Within PBE0, Mg3Zn2S2Te3 (space group Imm2) is found to have a theoretical Eg^dir of 3.087 eV.
ordered Si0.75Ge0.25C (space group Amm2, orthorhombic) (under 3 GPa pressure) was studied in GLLB-SC, where its theoretical Eg^dir equals 4.014 eV.
Within BLYP, LaNiO6Br (space group P312, trigonal) (remark: not the ground state) is found to have a theoretical Eg^dir of 0.719 eV.
Within r²SCAN, Cs4Au2AsP (space group Amm2, orthorhombic) is found to have a theoretical Eg^dir of 1.167 eV.
Within HSE06, Ga2Al5Sb7 (space group R3m, rhombohedral) ((0001)-plane biaxial strain: +1%) is found to have a theoretical Eg^dir of 1.065 eV.
Pb3Hg5Se8 (space group P3m1) was studied in HSE06, where its theoretical Eg^dir equals 0.504 eV.
C4H9PO4Se (space group Pc) was studied in rVV10, where its theoretical Eg^dir equals 3.414 eV.
Be2AlGaSi2As6 (space group P1, triclinic) was studied in r²SCAN, where its theoretical Eg^dir equals 1.615 eV.